Task: estimate the HSE06 + one-dimensional multiphonon theory result for Co incorporated on the Si sublattice in 3C-CSi (overall spin moment 1 μB when the defect charge is 0, 2 μB when it is -1, metastable arrangement when it is -1) (remark: from an extrapolated curve; such values missed their lab check badly, and real capture can be far faster).
Answer: electron trapping cross-section at 300 K, direct multiphonon mechanism, trap charge 0 before capture 5.2e-17 cm², electron trapping cross-section at 150 K, direct multiphonon mechanism, trap charge 0 before capture 5.6e-17 cm², electron trapping cross-section at 450 K, direct multiphonon mechanism, trap charge 0 before capture 6.2e-17 cm², electron trapping coefficient at 300 K via direct multiphonon emission, trap charge state 0 prior to capture 1.1e-09 cm³/s and activation energy of the electron capture cross-section near 300 K, charge state 0 0.01 eV

Q: What does HSE06 + one-dimensional multiphonon theory give for a complex of the N vacancy and Zn incorporated on the Al sublattice in AlN (μ_tot(q = +1) = 1 μB, μ_tot(q = 0) = 0 μB) (remark: depends on where the coupling is taken; such values missed their lab check badly, and real capture can be far faster)?
A: The σp(T = 300 K) for direct multiphonon capture of a hole at a defect of charge 0 is 3.6e-16 cm², the σp(T = 150 K) for direct multiphonon capture of a hole at a defect of charge 0 is 3.9e-16 cm², the σp(T = 450 K) for direct multiphonon capture of a hole at a defect of charge 0 is 3.7e-16 cm², the direct multiphonon hole capture coefficient at 300 K for the defect in charge state 0 is 3.3e-09 cm³/s and the thermal activation energy of σp near 300 K, hole capture by the defect in charge state 0 is 0.00 eV.